Crystal; Symmetry; Method; Bulk modulus B_0 [GPa]
Cs4Hg3ZnIn4Te12; No. 15; r²SCAN; 20
InAl3O6; No. 33; r²SCAN; 170